{"compound": "NaIrS2", "space_group": "P-3m1", "method": "PET-MAD-S 1.6+D3(BJ) (machine-learned potential)", "formation energy from the elements [eV per atom]": -0.9}
{"compound": "Pt6Ga8Si", "space_group": "R-3", "method": "PET-MAD-S 1.6 (machine-learned potential)", "formation energy from the elements [eV per atom]": -0.6}
{"compound": "SrPdIn2Ga2", "space_group": "Cmc21", "method": "PBEsol", "formation energy from the elements [eV per atom]": -0.5}
{"compound": "TaTiCoRu5", "space_group": "Pm", "method": "HSE06", "remark": "doubtful: it includes the strain energy of another functional's geometry", "formation energy from the elements [eV per atom]": -0.1}
{"compound": "Ti2NbAl3", "space_group": "P-3m1", "method": "optB88-vdW", "remark": "doubtful: it includes the strain energy of another functional's geometry", "formation energy from the elements [eV per atom]": -0.3}
{"compound": "Mo3Sb", "space_group": "Pm-3n", "method": "r2SCAN", "formation energy from the elements [eV per atom]": 0.1}
{"compound": "BaPd2Au", "space_group": "R-3m", "method": "PBEsol", "formation energy from the elements [eV per atom]": -0.5}
{"compound": "Ti4AuZnC2", "space_group": "P-6m2", "method": "r2SCAN", "formation energy from the elements [eV per atom]": -0.7}
{"compound": "LaPd4Ge2", "space_group": "P4_2/mnm", "method": "WC", "remark": "doubtful: it includes the strain energy of another functional's geometry", "formation energy from the elements [eV per atom]": -0.7}
{"compound": "Mo4Cr3WMn4Al4", "space_group": "P-43m", "method": "SevenNet-0 (machine-learned potential)", "formation energy from the elements [eV per atom]": -0.1}
{"compound": "TlAt", "space_group": "Fm-3m", "method": "PBEsol", "formation energy from the elements [eV per atom]": -0.6}
{"compound": "Na2Tl3Br5", "space_group": "C2/m", "method": "PBEsol", "formation energy from the elements [eV per atom]": -1.2}
{"compound": "Al5P4Sb", "space_group": "Cm", "method": "r²SCAN+SOC", "remark": "doubtful: it includes the strain energy of another functional's geometry", "formation energy from the elements [eV per atom]": -0.6}
{"compound": "wolframite InTaO4", "space_group": "P2/c", "method": "HSE06", "formation energy from the elements [eV per atom]": -2.5}
{"compound": "Ag6BiSbS4Se4", "space_group": "P1", "method": "LDA", "remark": "doubtful: it includes the strain energy of another functional's geometry", "formation energy from the elements [eV per atom]": 0.0}
{"compound": "ordered Ru8Si0.5Ge0.5", "space_group": "C2/m", "method": "SOGGA", "remark": "doubtful: it includes the strain energy of another functional's geometry", "formation energy from the elements [eV per atom]": 0.0}
{"compound": "Na2LaSbS4", "space_group": "P2/m", "method": "PET-OMAD-S (machine-learned potential)", "formation energy from the elements [eV per atom]": -1.2}
{"compound": "Sc4IrCoNi2", "space_group": "R-3m", "method": "PBEsol", "formation energy from the elements [eV per atom]": -0.6}
{"compound": "SrInAlTe4", "space_group": "P4/nbm", "method": "WC", "remark": "doubtful: it includes the strain energy of another functional's geometry", "formation energy from the elements [eV per atom]": -0.8}
{"compound": "ordered Cs0.8K0.2H", "space_group": "R-3m", "method": "PBEsol", "formation energy from the elements [eV per atom]": -0.2}
{"compound": "CsAsH2", "space_group": "Cm", "method": "r2SCAN", "formation energy from the elements [eV per atom]": -0.3}
{"compound": "WSnS4", "space_group": "Pmmn", "system": "sheet, 1 layer", "method": "r²SCAN+rVV10", "formation energy from the elements [eV per atom]": -0.4}
{"compound": "ramsdellite-type TiO2", "expt.": "TiO2 (orthorhombic): formation enthalpy = -912 kJ/mol (293 K)", "method": "WC", "remark": "doubtful: it includes the strain energy of another functional's geometry", "formation energy from the elements [eV per atom]": -3.1}
{"compound": "BaCa2MgSnSiO8", "space_group": "P3", "method": "HSE06", "formation energy from the elements [eV per atom]": -2.7}
{"compound": "Ta2Se5", "space_group": "Pmmn", "method": "r²SCAN+D3(BJ)", "formation energy from the elements [eV per atom]": -0.5}
{"compound": "LiAgSc2Se4", "space_group": "I-4", "method": "PBEsol", "formation energy from the elements [eV per atom]": -1.2}
{"compound": "LiO2", "space_group": "Pbca", "method": "LDA", "remark": "doubtful: it includes the strain energy of another functional's geometry", "formation energy from the elements [eV per atom]": -1.2}
{"compound": "Ti2TaRh3", "space_group": "P4/mmm", "method": "MACE-MPA-0 (machine-learned potential)", "formation energy from the elements [eV per atom]": -0.7}
{"compound": "Sc4TiN4", "space_group": "I4/m", "method": "PBEsol", "formation energy from the elements [eV per atom]": -1.8}
{"compound": "LaLuO3", "space_group": "C2/m", "method": "PBEsol+D3(BJ)", "remark": "doubtful: it includes the strain energy of another functional's geometry", "formation energy from the elements [eV per atom]": -3.6}
{"compound": "PdNiSb4", "space_group": "P2_1/c", "method": "HSE06", "formation energy from the elements [eV per atom]": -0.3}
{"compound": "ordered HfSTe0.5Se0.5", "space_group": "Imm2", "method": "MS1", "remark": "doubtful: it includes the strain energy of another functional's geometry", "formation energy from the elements [eV per atom]": -1.3}